(010)-oriented monoclinic YMoN₃ surface (C2/c); r²SCAN; surface energy 1.1 J/m²
RbWF6 (R-3), (11-20) surface, slab: large; the study of adsorption in HSE06+D4 (starting from r2SCAN's structures); adsorption energy of H by HSE06+D4 0.67 eV
orthorhombic Zr₂O(AsO₄)₂ (Cmce); r²SCAN; volume 14 Å³ per atom
monoclinic SrNb₃Cl₃F₆ (C2/m); r²SCAN; volume 19 Å³ per atom
trigonal K₇Sc₁₅S₁₈ (P3̄); r2SCAN+rVV10 (remark: the magnetic order is undecided); largest atomic moment 0.03 μB; magnetisation 0.00 T; size of the spin polarisation at Fermi level 1 %
Bi3SbS6 (P21/m); r2SCAN+D4; density 6.12 g/cm³; energy above competing phases 20 meV/atom
CaB2C2 (P4/mbm); HSE; net magnetic moment 0.0 μB per atom
orthorhombic MgSiN₂; r2SCAN+U, scaled to measurement; energy of Mn²⁺'s emission from r2SCAN+U 2.20 eV
(001)-oriented monoclinic TaTe₂I₂ surface (C2/m); r2SCAN+rVV10; ionization potential 4.8 eV
rhombohedral La₃IrO₆ (R3̄c); HSE; formation energy -2.8 eV per atom
Mg3Co2O6 (C2/m); r2SCAN+U; volume 9 Å³ per atom
(101̄0)-oriented hexagonal EuAl₃ surface (P6₃/mmc); r²SCAN; work function 3.2 eV